Calculated properties

PBEsol gives the Sc5O7 (001) surface (C2/m) a surface energy of 1.20 J/m².
r2SCAN gives Ba2Zn2As3 (C2/m) a calculated least direct gap of 0.30 eV.
r2SCAN gives the W3Mo (110) surface (Fm-3m) a surface energy of 3.41 J/m².
r²SCAN+rVV10 gives the GaAl3 (111) surface (Pm-3m) a surface energy of 0.92 J/m².
r²SCAN+U gives SrMgCr(PO4)2 (P-1) a net moment of 0.00 μB per atom.
Meep, on r²SCAN predicts that Hf2ZrC2 (C2/m) has a wire-grid extinction ratio at 248 nm of 32.5 dB and a wire-grid transmittance at 248 nm of 44 %.
Boltzmann equation in PET-MAD, on a structure that the potential relaxed and DFT didn't gives RbSr(CO3)F (P-6m2) (temperature: 300) a mean width of the phonons, as a share of their frequency, at 300 K by the Boltzmann equation in a learned potential of 15.75 %.
AMSET without the carriers' screening of phonons (r²SCAN's bands fitted to HSE06's, with spin-orbit coupling) predicts that Cs2Te (Pnma) has a share of polar phonons in the pure crystal's scattering of holes at 900 K of 96 %, a ratio of the best axis's peak power factor with holes at 900 K by AMSET to the worst axis's at that doping of 2.1, a peak power factor with holes at 900 K by AMSET along the best axis of 0.3 μW/(cm K²), a conductivity with 10¹⁹ holes per cm³ at 900 K by AMSET of 0.00 S/cm and a mobility with 10¹⁹ holes per cm³ at 900 K by AMSET of 0.0 cm²/(V s).
r2SCAN gives the TaNb12Al3 (102) surface (Pmmm) a work function of 3.89 eV.
derived from Eliashberg theory (on r²SCAN's linear response, with PBEsol's spin-orbit correction) predicts that La4ThSbTe4 (I4/m) (spin-orbit: if heavy) has a depairing current density without defects of 1.44 MA/cm².
r2SCAN predicts that KBO2 (R-3c) has a shear modulus of 15 GPa and a Young's modulus of 41 GPa.
r²SCAN+rVV10, with independent particles gives Zr3Cu2O (P4132) a film's extinction coefficient k at 193 nm of 1.97 and a film's refractive index n at 193 nm of 1.55.
r2SCAN gives Rb2RuO4 (Pnma) a calculated band gap of 1.37 eV.
r2SCAN gives Zr4Co2In5 (P2/m) a volume of 20.3 Å³ per atom.
phonons alone in r²SCAN, at 300 K predicts that Ta3Te4 (P63/m) has a mean free path of electrons at 300 K in r2SCAN of 2.5 nm.
r²SCAN, for one domain at 0 K gives Ca4Al6O13 (I-43m) a size of the longitudinal piezoelectric coefficient d along c of 0.0 pC/N.